Crystal; Symmetry; Theory; Result
monoclinic Fr2Zn2Te3; C2/m, monoclinic; DFT (PBEsol); "modulus of rigidity (Hill average) 8.97 GPa; E_VRH 22.96 GPa; Poisson's ratio (Voigt–Reuss–Hill average) 0.280; aggregate compressional wave velocity VP 2.196 km/s; transverse elastic wave velocity in the polycrystal 1.213 km/s"
monoclinic MgZrTiO5; C2/m, monoclinic; rigid-ion Morse (force field); "modulus of rigidity (Hill average) 71.54 GPa; E_VRH 186.9 GPa; Poisson's ratio (Voigt–Reuss–Hill average) 0.306; aggregate compressional wave velocity VP 8.049 km/s; transverse elastic wave velocity in the polycrystal 4.254 km/s; elastic Debye temperature θD 605.6 K"
monoclinic Ni6Ag2CoCu3Sn4; Cm, monoclinic; PET-OMat-S (machine-learned potential); "modulus of rigidity (Hill average) 38.24 GPa; E_VRH 104.6 GPa; maximum zone-centre vibrational frequency of the computational cell 226.7 cm^-1; mixing energy relative to Ni3AgCu2Sn2 and Ni3AgCo2Sn2 in the Pm structure 9.461 meV atom⁻¹; Poisson's ratio (Voigt–Reuss–Hill average) 0.367; aggregate compressional wave velocity VP 4.398 km/s"
monoclinic CuAg3Cd2I8; C2, monoclinic; PET-OMat-S (machine-learned potential); "modulus of rigidity (Hill average) 5.64 GPa; E_VRH 14.55 GPa; maximum zone-centre vibrational frequency of the computational cell 136.5 cm^-1; mixing energy relative to Ag2CdI4 and Cu2CdI4 in the I-42m structure 2.199 meV atom⁻¹; Poisson's ratio (Voigt–Reuss–Hill average) 0.291; aggregate compressional wave velocity VP 1.959 km/s"
Cr2Co; I4/mmm; MACE-MPA-0 (machine-learned potential); "modulus of rigidity (Hill average) 51.20 GPa; E_VRH 140.5 GPa; elastic stiffness constant C11 317.0 GPa; elastic stiffness constant C12 90.10 GPa; elastic stiffness constant C13 133.1 GPa; elastic stiffness constant C33 301.2 GPa"
GaAlBSb3; Imm2; DFT (r2SCAN); "modulus of rigidity (Hill average) 41.30 GPa; E_VRH 102.2 GPa; Poisson's ratio (Voigt–Reuss–Hill average) 0.238; aggregate compressional wave velocity VP 4.814 km/s; transverse elastic wave velocity in the polycrystal 2.824 km/s; elastic Debye temperature θD 317.6 K"
YAsO; Imm2; SevenNet-l3i5 (machine-learned potential); "modulus of rigidity (Hill average) 38.70 GPa; E_VRH 101.2 GPa; Poisson's ratio (Voigt–Reuss–Hill average) 0.307; aggregate compressional wave velocity VP 5.127 km/s; transverse elastic wave velocity in the polycrystal 2.706 km/s; elastic Debye temperature θD 338.5 K"
orthorhombic Mg8PdAu2; Immm, orthorhombic; PET-OMat-S (machine-learned potential); "modulus of rigidity (Hill average) 24.48 GPa; E_VRH 64.49 GPa; Poisson's ratio (Voigt–Reuss–Hill average) 0.317; aggregate compressional wave velocity VP 4.118 km/s; transverse elastic wave velocity in the polycrystal 2.130 km/s; elastic Debye temperature θD 264.0 K"
orthorhombic Hf3Zr5Au8In4; Amm2, orthorhombic; MACE-MPA-0 (machine-learned potential); "modulus of rigidity (Hill average) 41.24 GPa; E_VRH 111.5 GPa; maximum zone-centre vibrational frequency of the computational cell 186.2 cm^-1; mixing energy relative to Hf2Au2In and Zr2Au2In in the P42/mnm structure -0.968 meV atom⁻¹; Poisson's ratio (Voigt–Reuss–Hill average) 0.352; aggregate compressional wave velocity VP 3.858 km/s"
monoclinic K2CaBr4; C2/m, monoclinic; DFT (PBEsol); "modulus of rigidity (Hill average) 8.24 GPa; E_VRH 20.75 GPa; Poisson's ratio (Voigt–Reuss–Hill average) 0.259; aggregate compressional wave velocity VP 2.829 km/s; transverse elastic wave velocity in the polycrystal 1.613 km/s"
trigonal LiBaBiCl6; P312, trigonal; DFT (PBEsol); "modulus of rigidity (Hill average) 8.45 GPa; E_VRH 22.71 GPa; elastic stiffness constant C11 37.41 GPa; elastic stiffness constant C12 20.77 GPa; elastic stiffness constant C13 19.19 GPa; elastic stiffness constant C33 28.35 GPa"
triclinic NiCO5; P1, triclinic; rVV10; "modulus of rigidity (Hill average) 18.20 GPa; E_VRH 47.09 GPa; Poisson's ratio (Voigt–Reuss–Hill average) 0.294"